## C on Ga's site with added H near the interface of Si3N4 on the polar faces of GaN, 3.7 Å into the GaN from interface 1, the Ga face, (0001), of GaN against Si3N4
DFT-HSE06 results
remark: one site in one model; shallow levels aren't counted; the passivant doesn't stay bonded at the defect
stable charge with the Fermi level at the VBM of GaN: 2 e
stable charge with the Fermi level at the CBM of GaN: 0.00 e

## a bilayer of WSSe (Se-W-S from the bottom) on WSSe (S-W-Se from the bottom) in AbA BcB stacking, at -4% biaxial strain, sites lettered from the bottom, anions in capitals
r2SCAN+rVV10 results
remark: not checked against measurements
interlayer spacing between the facing atomic planes: 3.384 Å
electrostatic potential step (vacuum above minus below): -21.6 mV
interlayer shear mode of rigid layers: 13.3 cm-1
interlayer breathing mode of rigid layers: 25.8 cm-1
splitting of the top two valence bands at K: 29 meV
mean electrostatic potential at the upper layer's atoms minus the lower's: -19.6 mV